First-principles data

Q: What does r²SCAN+SOC give for holes in Te2SO7 in Pmn21?
A: The Seebeck coefficient (1e+18 cm⁻³ doping, 600 K) is 733 μV K⁻¹, the Seebeck coefficient (1e+19 cm⁻³ doping, 600 K) is 534 μV K⁻¹, the Seebeck coefficient (1e+20 cm⁻³ doping, 600 K) is 338 μV K⁻¹ and the Seebeck coefficient (1e+21 cm⁻³ doping, 600 K) is 150 μV K⁻¹.

Q: What does r²SCAN+SOC give for electrons in SrAl2S4 in Cccm?
A: The Seebeck coefficient (1e+18 cm⁻³ doping, 600 K) is -591 μV K⁻¹, the Seebeck coefficient (1e+19 cm⁻³ doping, 600 K) is -394 μV K⁻¹, the Seebeck coefficient (1e+20 cm⁻³ doping, 600 K) is -210 μV K⁻¹ and the Seebeck coefficient (1e+21 cm⁻³ doping, 600 K) is -68 μV K⁻¹.

Q: What does r²SCAN+SOC give for electrons in CuAuIn2Se4 in I-42m, no. 121 (remark: The undoped crystal's own electrons and holes change the coefficient by 10 μV/K or more up to 10¹⁸ per cm³ at 300 K, up to 10¹⁹ at 600 K and up to 10¹⁹ at 900 K, and the second set's often at heavier doping and lower temperature too. Those values hang on the gap, and on giving electrons and holes the same relaxation time. r2SCAN usually makes a gap too narrow. HSE06 gives these bands a gap of 0.22 eV)?
A: The Seebeck coefficient (1e+18 cm⁻³ doping, 600 K) is -33 μV K⁻¹, the Seebeck coefficient (1e+19 cm⁻³ doping, 600 K) is -63 μV K⁻¹ and the Seebeck coefficient (1e+20 cm⁻³ doping, 600 K) is -59 μV K⁻¹.

Q: What does r²SCAN+SOC give for electrons in InGeO3 in P-31m, no. 162?
A: The Seebeck coefficient (1e+18 cm⁻³ doping, 600 K) is -412 μV K⁻¹, the Seebeck coefficient (1e+19 cm⁻³ doping, 600 K) is -221 μV K⁻¹ and the Seebeck coefficient (1e+20 cm⁻³ doping, 600 K) is -75 μV K⁻¹.

Task: estimate the HSE06+SOC result for holes in LiGaBr4 in P2_1/c, no. 14.
Answer: Seebeck coefficient (1e+18 cm⁻³ doping, 600 K) 712 μV K⁻¹, Seebeck coefficient (1e+19 cm⁻³ doping, 600 K) 514 μV K⁻¹, Seebeck coefficient (1e+20 cm⁻³ doping, 600 K) 318 μV K⁻¹ and Seebeck coefficient (1e+21 cm⁻³ doping, 600 K) 135 μV K⁻¹

Task: estimate the HSE06+SOC result for holes in BaCaAs2 in P-6m2, no. 187.
Answer: Seebeck coefficient (1e+18 cm⁻³ doping, 600 K) 234 μV K⁻¹, Seebeck coefficient (1e+19 cm⁻³ doping, 600 K) 336 μV K⁻¹, Seebeck coefficient (1e+20 cm⁻³ doping, 600 K) 168 μV K⁻¹ and Seebeck coefficient (1e+21 cm⁻³ doping, 600 K) 73 μV K⁻¹

Task: estimate the r²SCAN+SOC result for electrons in rock salt DyAs (remark: The undoped crystal's own electrons and holes change the coefficient by 10 μV/K or more up to 10²⁰ per cm³ at 300 K, up to 10²¹ at 600 K and up to 10²¹ at 900 K, and the second set's often at heavier doping and lower temperature too. Those values hang on the overlap, and on giving electrons and holes the same relaxation time. r2SCAN can close a real gap. In the DFT code and without spin-orbit coupling, HSE06 gives these bands no gap).
Answer: Seebeck coefficient (1e+18 cm⁻³ doping, 600 K) -14 μV K⁻¹, Seebeck coefficient (1e+19 cm⁻³ doping, 600 K) -14 μV K⁻¹, Seebeck coefficient (1e+20 cm⁻³ doping, 600 K) -16 μV K⁻¹ and Seebeck coefficient (1e+21 cm⁻³ doping, 600 K) -24 μV K⁻¹

Task: estimate the r²SCAN+SOC result for holes in NaNbO2 in P63/mmc.
Answer: Seebeck coefficient (1e+18 cm⁻³ doping, 600 K) 551 μV K⁻¹, Seebeck coefficient (1e+19 cm⁻³ doping, 600 K) 354 μV K⁻¹, Seebeck coefficient (1e+20 cm⁻³ doping, 600 K) 171 μV K⁻¹ and Seebeck coefficient (1e+21 cm⁻³ doping, 600 K) 56 μV K⁻¹